Compound & Symmetry & Case & Theory & Remark & Result \\
\hline
amorphous InGaZnO$_{4}$ & - & Ga atom (neighbours O at 1.81, 1.83 and 1.83 Å; nearest metal Zn at 2.54 Å; 2.81 Å from the defect) with the most spin in its sphere at an O vacancy holding one H (charge 0; as H on metal; the missing O was bonded to 1 Ga and 2 Zn; nearest metals Zn at 1.9 Å, Ga at 1.9 Å, Zn at 2.2 Å, Ga at 2.8 Å and Zn at 2.9 Å) & HSE06 on r2SCAN geometries & a learned potential made the glass; the structure isn't a minimum in HSE06; this form is never the stable one in HSE06 & site-projected s spin magnetisation (PAW sphere) 0.051 electrons; atomic p spin population (PAW sphere) 0.099 electrons; n$_{d}$↑ − n$_{d}$↓ in the atom's PAW sphere 0.021 electrons \\
a-SiOCN (11 at.% H, Si$_{40}$O$_{40}$N$_{18}$C$_{10}$H$_{14}$ supercell) & - & one HF molecule, most stable site in a single supercell, center 1.89 Å from the nearest unperturbed host atom, shortest guest–host distance d(H–O) = 1.56 Å, static & r2SCAN+rVV10 & the glass is a bond-switching model; for the intact gas, which may also react with the glass & maximum guest harmonic frequency in the frozen-host approximation 3130 cm^-1; 2nd largest harmonic wavenumber of the guest species with the host immobilized 950 cm^-1; 3rd highest guest harmonic frequency in the frozen-host approximation 790 cm^-1; rigid-host harmonic frequency ω of guest mode 4 (in descending order of frequency) 230 cm^-1; rigid-host harmonic frequency ω of guest mode 5 (in descending order of frequency) 140 cm^-1; rigid-host harmonic frequency ω of guest mode 6 (in descending order of frequency) 50 cm^-1 \\
reaction HCl* + O* → OH* + Cl* on Al-terminated γ-TiAl(110) & - & - & RPBE//rev-vdW-DF2 & - & barrier height from the separately adsorbed reactants 0.15 eV \\
the gas-phase ligand exchange SiH(CH3)3 + Zn(C2H5)2 → Si(CH2CH3)(CH3)3 + ZnH(C2H5) & - & - & ωB97M-V//ωB97X-D3(BJ) & not checked against measurements & enthalpic barrier at 298 K from infinitely separated reactants along the singlet reaction path 138.7 kJ/mol \\
gaseous CF3CH2CHF2 & - & name: 1,1,1,3,3-pentafluoropropane & CCSD(T)//ωB97X-D3(BJ) & not checked against measurements; the ion is at best metastable & adiabatic EA (anion rearranges during geometry optimization) -0.45 eV; E(neutral) − E(anion) at the rearranged anion geometry 1.88 eV \\
N in place of one Ti atom 1.0 Å below the Si-terminated C49-TiSi2(021) surface & - & axes a < c < b, N relaxes off the site & rev-vdW-DF2 & the real surface would probably be partly covered by its own adatoms; metastable, as a structure with a displaced host atom lies lower & z(N) − z(top atoms of clean surface) 0.26 angstrom; off-center displacement of N 2.26 angstrom; distance between N and the closest Si atom 1.73 angstrom; distance between N and the closest Ti atom 2.04 angstrom; Bader charge on N -1.98 e; largest host-lattice atomic displacement u$_{max}$ 0.40 angstrom \\
bromellite (beryllium oxide) & - & $\mathrm{F_{O}}$ defect, μ$_{i}$ = μ$_{i}$(pure element) for every species & r2SCAN with HSE06 band edges & not checked against measurements & formation energy with the Fermi level at midgap 1.45 eV; equilibrium charge state for a mid-gap Fermi level 1 e \\
Si dangling-bond defect (nearest neighbors: two O, one Si) near the Si$_{0.75}$Ge$_{0.25}$(110)/SiO$_{2}$ interface with the Si$_{0.75}$Ge$_{0.25}$ epitaxially strained to Si & - & 1.4 Å into the amorphous SiO2 from interface 1, total charge 0, reaction: Si• + NH3 → Si-NH2 + H & LC-ωPBE & one path at one site in one model; the released atom ends up bonded, not free; an end point may not be fully relaxed; the path dips below its end; not checked against measurements & E$_{FS}$ relative to neutral DB + NH$_{3}$(g) 0.06 eV \\
HCl adsorbed on bare TaC(100) & - & coverage 0.78 per nm², reacted: split into Cl (on Ta) and H (on Ta), 1 Cl-H bond opened & vdW-DF2 & the same calculation in r2SCAN+rVV10 missed its lab check; other products may be lower & energy change on reactive adsorption of the gas-phase molecule (negative if exothermic) -1.81 eV \\
cubic tungsten & Im$\bar{3}$m, no. 229 & diffusion of interstitial fluorine, exposed to F$_{2}$ at 1 bar, extrapolated from infinite dilution, ignoring compound formation & RPBE + harmonic transition-state theory on rescaled r2SCAN geometries and vibrations & not checked against measurements & log₁₀ of the permeability Φ (atoms m⁻¹ s⁻¹) at 100 °C -31.7; log₁₀ of the permeability Φ (atoms m⁻¹ s⁻¹) at 400 °C -9.6; log₁₀ of the permeability Φ (atoms m⁻¹ s⁻¹) at 800 °C 0.6 \\
an O vacancy holding one H in amorphous In-Zn oxide (In:Zn = 1:5) & - & Fermi level at the conduction band minimum, against ½O2 and ½H2 & DFT-r2SCAN & a learned potential made the glass; not checked against measurements; some of its traps are shallow in r2SCAN, and may ionise in a larger cell & site-to-site standard deviation of the formation energy in charge state -1 0.51 eV \\
monoclinic ordered Ga$_{0.125}$Al$_{0.875}$N & Cm, no. 8 & $\mathrm{O_{i}}$ defect, atomically ordered alloy & DD-RSH-CAM & a lower state may be missing; this method missed its lab check & trap level E$_{t}$ − E$_{v}$ (+1/0) 1.74 eV; trap depth E$_{c}$ − E$_{t}$ (+1/0) 4.25 eV; trap level E$_{t}$ − E$_{v}$ (0/−2) 3.80 eV; trap depth E$_{c}$ − E$_{t}$ (0/−2) 2.18 eV \\
•N≡Ga2Al center near the Si$_{3}$N$_{4}$ interface with polar Al$_{0.25}$Ga$_{0.75}$N surfaces & - & 1.0 Å into the Al0.25Ga0.75N from interface 2, the N face, (000-1), of Al0.25Ga0.75N against Si3N4, total charge 0, reaction: N-H + H′2 → N-H′ + HH′ & DFT-r2SCAN & one path at one site in one model; an end point may not be fully relaxed; the path dips below its end; more than one step, with one saddle converged; not checked against measurements & barrier height for the reverse reaction 1.57 eV \\
He + Kr system (two neutral atoms in free space) & - & screened-to-unscreened ratio of the internuclear potential, for the lowest state found & scalar-relativistic r2SCAN & this method missed its lab check on noble gases' repulsion below 80 eV & Coulomb screening function at an internuclear distance of 0.3 Å 0.182; Coulomb screening function at an internuclear distance of 0.35 Å 0.152; Coulomb screening function at an internuclear distance of 0.4 Å 0.130; Coulomb screening function at an internuclear distance of 0.45 Å 0.111; Coulomb screening function at an internuclear distance of 0.5 Å 0.0939; Coulomb screening function at an internuclear distance of 0.6 Å 0.0675 \\
monoclinic ZrO2 & P21/c & Cu on Zr's site & DFT-HSE06 & less sure for a partly filled d or f shell; the host's gap may be too narrow; this method missed its lab check & trap level E$_{t}$ − E$_{v}$ (+1/−1) 1.18 eV; trap depth E$_{c}$ − E$_{t}$ (+1/−1) 4.09 eV; trap level E$_{t}$ − E$_{v}$ (−1/−2) 1.39 eV; trap depth E$_{c}$ − E$_{t}$ (−1/−2) 3.87 eV; trap level E$_{t}$ − E$_{v}$ (−2/−3) 4.16 eV; trap depth E$_{c}$ − E$_{t}$ (−2/−3) 1.11 eV \\
[Ta(C$_{4}$H$_{4}$O$_{5}$)(OH)$_{3}$(H$_{2}$O)](aq) & - & distorted octahedral, singlet, ligand bound by 1 alcohol O and 1 carboxyl O, protonated at carboxyl O; ligand, in any protonation state: L-malate & B3LYP-D4/C-PCM with no outer waters & - & d(O–H) of the most positively charged hydrogen 0.972 angstrom; vibrational zero-point energy 395.6 kJ/mol; CN_Ta 6 \\